How well do first-principles methods describe KTlF4 (P31)?

Density: calculated: DFT (r2SCAN) 5.54 g/cm³ | lab: 5.65 g/cm³ (measured density)